DFT results

Cd2Al3GaTe8 (C2) | mBEEF | hole eff. mass (directional harmonic avg.): 0.378 m_0
K2NiF4-type Ca2GeO4, under biaxial strain of +0.75% in the (100) plane | PBEsol+D3 | hole eff. mass (directional harmonic avg.): 1.245 m_0
Cu2GaAlS4 (I-4) | vdW-DF3-opt2 | hole eff. mass (directional harmonic avg.): 0.560 m_0
Mg5ZnS4Te2 (P3m1) | DFT-PBEsol | hole eff. mass (directional harmonic avg.): 0.444 m_0 | isotropic shear modulus μ (Hill approximation): 13.81 GPa | aggregate Young's modulus Y (VRH): 37.92 GPa | elastic constant C11: 71.76 GPa | elastic constant C12: 39.44 GPa
XeC2O4F2 (C2/m), -4.5% (100) biaxial strain, out-of-plane dimension fixed | HSE12 (remark: doubtful) | hole eff. mass (directional harmonic avg.): 3.188 m_0
WO3 (P-421m), -0.8% uniaxial strain along [001] | optB88-vdW (remark: doubtful) | hole eff. mass (directional harmonic avg.): 1.702 m_0
FrKLuAgCl6 (F-43m) | TM | hole eff. mass (directional harmonic avg.): 0.889 m_0 | median of the energy distribution of optical transitions: 8.882 eV
ZnTe (F-43m), +1.2% shear strain between [110] and [001] | PBEsol+D3(BJ) | hole eff. mass (directional harmonic avg.): 0.191 m_0 | strain-induced change in total energy: 0.408 meV atom⁻¹ | shear stress τ: 0.403 GPa; vs measured: unstrained ZnTe (F-43m): hole mass = 0.6 m_e (300 K)
NaO2Cl (C2/c) | DFT-PBEsol (remark: doubtful) | hole eff. mass (directional harmonic avg.): 4.121 m_0
willemite-II Si3N4 (I-43d) | GFN1-xTB (tight binding) (remark: doubtful) | hole eff. mass (directional harmonic avg.): 2.371 m_0
PdPtSe2O6 (P-1), uniaxial [001] strain of -3%, laterally clamped | rSCAN | hole eff. mass (directional harmonic avg.): 1.996 m_0
MgHgZn3S5 (Imm2), on the lattice of MgHgZn3Se5 | DFT-PBEsol | hole eff. mass (directional harmonic avg.): 0.371 m_0